DFT results

## LiGaSe2 (I-42d)
r2SCAN results
net magnetic moment: 0.00 μB/atom

## 4H-silicon carbide (P6<sub>3</sub>mc)
r2SCAN+rVV10 results
net magnetic moment: 0.00 μB/atom

## triclinic bismuth niobate (P-1)
r2SCAN+rVV10 results
net magnetic moment: 0.00 μB/atom

## monoclinic CuAg<sub>2</sub>RbTe<sub>2</sub> (C2/m)
r2SCAN+rVV10 results
net magnetic moment: 0.00 μB/atom

## triclinic TaSn<sub>3</sub>Hf<sub>12</sub>O<sub>32</sub> (P1)
r2SCAN0 results
remark: the magnetic order is undecided
net magnetic moment: 0.02 μB/atom

## Co8SbO4(PO4)3F4 (P1)
r2SCAN+U results
remark: the magnetic order is undecided
net magnetic moment: 0.00 μB/atom

## orthorhombic WTaB (Fmmm)
r2SCAN results
net magnetic moment: 0.00 μB/atom

## monoclinic TaCu<sub>16</sub>Bi<sub>7</sub>O<sub>32</sub> (C2)
r2SCAN+U results
remark: the magnetic order is undecided
net magnetic moment: 0.00 μB/atom

## monoclinic VZr<sub>15</sub>Si<sub>16</sub> (Cm)
PBEsol results
net magnetic moment: 0.00 μB/atom

## PrAgGe (P63mc)
r2SCAN results
remark: 4f moments left out
net magnetic moment: 0.00 μB/atom

## trigonal Ir<sub>3</sub>Si<sub>2</sub> (P-3m1)
PBEsol results
net magnetic moment: 0.00 μB/atom

## orthorhombic Zn<sub>2</sub>BaSb<sub>2</sub> (Pnma)
r2SCAN results
net magnetic moment: 0.00 μB/atom

## SrCe2Cu4Ge4 (Immm)
r2SCAN+rVV10 results
remark: the magnetic order is undecided
net magnetic moment: 0.00 μB/atom

## L12 SnPt<sub>3</sub>
r2SCAN+rVV10 results
net magnetic moment: 0.00 μB/atom

## MgGeBr4 (R-3m)
HSE06+D3 results
net magnetic moment: 0.00 μB/atom

## LiBa4Ta3O12 (Im-3m)
r2SCAN results
net magnetic moment: 0.00 μB/atom

## triclinic K<sub>2</sub>LiTa<sub>6</sub>O<sub>24</sub>P<sub>3</sub> (P1)
HSE06 results
net magnetic moment: 0.00 μB/atom

## tetragonal OsMn<sub>2</sub>Ge<sub>5</sub> (P-4n2)
r2SCAN results
net magnetic moment: 0.07 μB/atom

## rhombohedral BaSr<sub>7</sub>Zr<sub>8</sub>B<sub>16</sub>O<sub>48</sub> (R-3)
r2SCAN0 results
net magnetic moment: 0.00 μB/atom

## tetragonal Sn<sub>3</sub>Be<sub>8</sub>AgSi<sub>4</sub>As<sub>16</sub> (I-4)
r2SCAN results
net magnetic moment: 0.00 μB/atom

## rhombohedral In<sub>15</sub>Sc<sub>16</sub>LuO<sub>48</sub> (R3)
r2SCANh results
net magnetic moment: 0.00 μB/atom

## BaZr4S8 (R-3m)
r2SCAN results
net magnetic moment: 0.00 μB/atom

## rhombohedral Cu<sub>3</sub>PtMg<sub>2</sub> (R-3m)
r2SCAN results
net magnetic moment: 0.00 μB/atom

## trigonal In<sub>2</sub>Te (P-3m1)
r2SCAN+rVV10 results
net magnetic moment: 0.00 μB/atom